hexagonal BN, $\mathrm{As_{i}}$, atoms exchanged with reservoirs of the pure elements by hybrid DFT (HSE06) (remark: a lower state may be missing; not checked against measurements) => ΔE$_f$(q = -3) with the Fermi energy at the VBM 18.61 eV
TeZn [#216], $\mathrm{Se_{Te}}$, growth conditions chosen to minimise the dopant's formation energy, chemical potentials of -0.59 eV (Se) and 0 eV (Te) referenced to the elements by r2SCAN+rVV10 with HSE06 band edges (remark: not checked against measurements) => ΔE$_f$(q = 0) with the Fermi energy at the VBM 0.15 eV, formation energy with the Fermi level at midgap 0.15 eV
CN$_4$Si$_2$ [#41], $\mathrm{W_{Si}}$, for atomic reservoirs at Δμ(W) = -1.76 eV and Δμ(Si) = -2.98 eV, zero being the pure element by r2SCAN with HSE06 band edges (remark: the host itself is unstable; the chemical potentials are unsure; an unsure finite-size correction; not checked against measurements) => ΔE$_f$(q = -3) with the Fermi energy at the VBM 17.64 eV, ΔE$_f$(q = -4) with the Fermi energy at the VBM 23.36 eV
cubic AsB [#216], $\mathrm{Ar_{i}}$, atoms exchanged with reservoirs of the pure elements by hybrid DFT (HSE06) (remark: a lower state may be missing; not checked against measurements) => ΔE$_f$(q = +1) with the Fermi energy at the VBM 10.62 eV
MgSe$_4$Zn$_3$ [#215], $\mathrm{Zr_{Zn}}$, ordered alloy, under the most favorable growth conditions for the defect, Δμ_Zr = -1.49 eV and Δμ_Zn = -0.04 eV relative to the elemental phases by r2SCAN with HSE06 band edges (remark: not checked against measurements) => ΔE$_f$(q = +2) with the Fermi energy at the VBM -1.40 eV, ΔE$_f$(q = +1) with the Fermi energy at the VBM 0.06 eV, ΔE$_f$(q = 0) with the Fermi energy at the VBM 2.46 eV, ΔE$_f$(q = -1) with the Fermi energy at the VBM 5.50 eV, formation energy with the Fermi level at midgap 1.24 eV
α-As2Te3 [C2/m], interstitial Pt, in the growth that favours it most, with chemical potentials relative to the elements of -1.77 eV for Pt by r2SCAN+rVV10 with HSE06 band edges (remark: a lower state may be missing; not checked against measurements) => ΔE$_f$(q = +4) with the Fermi energy at the VBM 1.44 eV, ΔE$_f$(q = +3) with the Fermi energy at the VBM 1.47 eV, ΔE$_f$(q = +2) with the Fermi energy at the VBM 1.66 eV, ΔE$_f$(q = +1) with the Fermi energy at the VBM 1.99 eV, ΔE$_f$(q = 0) with the Fermi energy at the VBM 2.06 eV, formation energy with the Fermi level at midgap 2.06 eV
rhombohedral Bi2Te3 [R-3m], Si on Te's site, on the 6c site with 3 Bi + 2 Te neighbours at a mean 3.36 Å, in the growth that favours it most, with chemical potentials relative to the elements of 0 eV for Si and -0.45 eV for Te by r2SCAN+rVV10 with HSE06 band edges (remark: not checked against measurements) => ΔE$_f$(q = +4) with the Fermi energy at the VBM 1.03 eV, ΔE$_f$(q = +3) with the Fermi energy at the VBM 1.45 eV, ΔE$_f$(q = +2) with the Fermi energy at the VBM 1.88 eV, ΔE$_f$(q = +1) with the Fermi energy at the VBM 2.33 eV, ΔE$_f$(q = 0) with the Fermi energy at the VBM 2.12 eV, ΔE$_f$(q = -1) with the Fermi energy at the VBM 2.61 eV
In3AlAs4 [P-43m], K on In's site, an ordered alloy, in the growth that favours it most, with chemical potentials relative to the elements of -1.23 eV for K and -0.61 eV for In by r2SCAN+rVV10 with HSE06 band edges (remark: not converged with the cell's size; not checked against measurements) => ΔE$_f$(q = 0) with the Fermi energy at the VBM 3.24 eV, ΔE$_f$(q = -2) with the Fermi energy at the VBM 4.57 eV
ferroelectric LiNbO$_3$ [#161], $\mathrm{Fe_{Li}}$, atoms exchanged with reservoirs of the pure elements by hybrid DFT (HSE06) (remark: an unsure finite-size correction; a hybrid suits this metal reservoir poorly; not checked against measurements) => ΔE$_f$(q = +7) with the Fermi energy at the VBM -9.07 eV
luzonite-type AlAs$_4$Ga$_3$, $\mathrm{Mg_{i}}$, ordered alloy, under the most favorable growth conditions for the defect, Δμ_Mg = -0.72 eV relative to the elemental phase by r2SCAN with HSE06 band edges (remark: a lower state may be missing; the guest may have taken a host atom's site; not checked against measurements) => ΔE$_f$(q = 0) with the Fermi energy at the VBM 2.60 eV
normal spinel Al$_2$MgO$_4$, $\mathrm{Ce_{Al}}$, for atomic reservoirs at Δμ(Ce) = 0 eV and Δμ(Al) = 0 eV, zero being the pure element by r2SCAN with HSE06 band edges (remark: not converged with the cell's size; not checked against measurements) => ΔE$_f$(q = +1) with the Fermi energy at the VBM -1.38 eV, ΔE$_f$(q = 0) with the Fermi energy at the VBM 2.80 eV, ΔE$_f$(q = -1) with the Fermi energy at the VBM 9.97 eV, formation energy with the Fermi level at midgap 2.21 eV
HfO$_4$Si [#141], $\mathrm{Ag_{Hf}}$, growth conditions chosen to minimise the dopant's formation energy, chemical potentials of 0 eV (Ag) and -9.45 eV (Hf) referenced to the elements by r2SCAN with HSE06 band edges (remark: not checked against measurements) => ΔE$_f$(q = 0) with the Fermi energy at the VBM 5.90 eV, ΔE$_f$(q = -1) with the Fermi energy at the VBM 7.09 eV, ΔE$_f$(q = -2) with the Fermi energy at the VBM 9.15 eV, ΔE$_f$(q = -3) with the Fermi energy at the VBM 13.18 eV, formation energy with the Fermi level at midgap 1.90 eV
stibnite Sb2S3 [Pnma], C on Sb's site, on the 4c site with 5 S neighbours at a mean 2.70 Å, in the growth that favours it most, with chemical potentials relative to the elements of 0 eV for C and -0.8 eV for Sb by r2SCAN+rVV10 with HSE06 band edges (remark: not checked against measurements) => ΔE$_f$(q = +1) with the Fermi energy at the VBM 1.20 eV, ΔE$_f$(q = 0) with the Fermi energy at the VBM 2.50 eV, ΔE$_f$(q = -1) with the Fermi energy at the VBM 4.05 eV, formation energy with the Fermi level at midgap 2.12 eV
AlAs$_8$Ga$_7$ [#216], $\mathrm{In_{Ga}}$, ordered alloy, 24g site with 4-fold As coordination, mean As distance 2.46 Å, growth regime giving the lowest formation energy, In and Ga chemical potentials of 0 and -0.13 eV referenced to the elemental phases by r2SCAN with HSE06 band edges (remark: not checked against measurements) => ΔE$_f$(q = 0) with the Fermi energy at the VBM 0.17 eV, formation energy with the Fermi level at midgap 0.17 eV
Al4Sb3As [P-43m], Bi on Al's site, an ordered alloy, in the growth that favours it most, with chemical potentials relative to the elements of 0 eV for Bi and -0.45 eV for Al by r2SCAN+rVV10 with HSE06 band edges (remark: not checked against measurements) => ΔE$_f$(q = +2) with the Fermi energy at the VBM 0.59 eV, ΔE$_f$(q = +1) with the Fermi energy at the VBM 0.74 eV, ΔE$_f$(q = 0) with the Fermi energy at the VBM 1.36 eV, ΔE$_f$(q = -2) with the Fermi energy at the VBM 4.94 eV, formation energy with the Fermi level at midgap 1.36 eV
S$_3$SeZn$_4$ [#215], $\mathrm{Mo_{i}}$, ordered alloy, under the most favorable growth conditions for the defect, Δμ_Mo = 0 eV relative to the elemental phase by r2SCAN with HSE06 band edges (remark: a lower state may be missing; not checked against measurements) => ΔE$_f$(q = +2) with the Fermi energy at the VBM 1.01 eV, ΔE$_f$(q = +1) with the Fermi energy at the VBM 2.59 eV, ΔE$_f$(q = 0) with the Fermi energy at the VBM 5.03 eV, ΔE$_f$(q = -1) with the Fermi energy at the VBM 7.93 eV, formation energy with the Fermi level at midgap 4.05 eV
Al$_3$InP$_4$ [#215], $\mathrm{Sc_{Al}}$, ordered alloy, under the most favorable growth conditions for the defect, Δμ_Sc = -2.64 eV and Δμ_Al = -0.74 eV relative to the elemental phases by r2SCAN with HSE06 band edges (remark: not checked against measurements) => ΔE$_f$(q = 0) with the Fermi energy at the VBM 1.43 eV, ΔE$_f$(q = -1) with the Fermi energy at the VBM 4.09 eV, formation energy with the Fermi level at midgap 1.43 eV
Al7BN8 [Cm], Ag on Al's site, an ordered alloy, on the 4b site with 4 N neighbours at a mean 1.90 Å, with the pure elements as reservoirs by hybrid DFT (HSE06) (remark: not checked against measurements) => ΔE$_f$(q = -2) with the Fermi energy at the VBM 11.87 eV
Ge$_4$S$_3$Se [#2], $\mathrm{Ca_{Ge}}$, ordered alloy, site 2i (3 × S, avg. 2.44 Å), optimal growth for this defect, Δμ(Ca) = -4.42 eV, Δμ(Ge) = 0 eV vs. pure elements by r2SCAN+rVV10 with HSE06 band edges (remark: not checked against measurements) => ΔE$_f$(q = 0) with the Fermi energy at the VBM 0.62 eV, formation energy with the Fermi level at midgap 0.62 eV
Al$_7$N$_8$Sc [#8], $\mathrm{Li_{Sc}}$, ordered alloy, under the most favorable growth conditions for the defect, Δμ_Li = -0.56 eV and Δμ_Sc = -3.33 eV relative to the elemental phases by r2SCAN with HSE06 band edges (remark: the host itself is unstable; the chemical potentials are unsure; the defect may not keep this charge in a larger cell; an unsure finite-size correction; not checked against measurements) => ΔE$_f$(q = +4) with the Fermi energy at the VBM 2.30 eV
rhombohedral FOY [#166], $\mathrm{Nb_{Y}}$, atoms exchanged with reservoirs of the pure elements by hybrid DFT (HSE06) (remark: a hybrid suits this metal reservoir poorly; not checked against measurements) => ΔE$_f$(q = -3) with the Fermi energy at the VBM 23.58 eV
Cu$_2$O [#224], $\mathrm{Ag_{i}}$, dopant-favourable growth limit, μ_Ag − μ_Ag(elemental) = 0 eV by r2SCAN with HSE06 band edges (remark: a lower state may be missing; not checked against measurements) => ΔE$_f$(q = +1) with the Fermi energy at the VBM 1.34 eV, formation energy with the Fermi level at midgap 2.35 eV
rock salt PbS, $\mathrm{Ca_{Pb}}$, growth conditions chosen to minimise the dopant's formation energy, chemical potentials of -3.61 eV (Ca) and 0 eV (Pb) referenced to the elements by r2SCAN+rVV10 with HSE06 band edges (remark: not checked against measurements) => ΔE$_f$(q = 0) with the Fermi energy at the VBM 0.12 eV, formation energy with the Fermi level at midgap 0.12 eV
monoclinic As$_2$Se$_3$ [#14], $\mathrm{Nb_{As}}$, 4e site, 3 × Se at avg. 2.43 Å, all Δμ = 0 vs. the pure elements by hybrid DFT (HSE06) (remark: a hybrid suits this metal reservoir poorly; not checked against measurements) => ΔE$_f$(q = -2) with the Fermi energy at the VBM 2.67 eV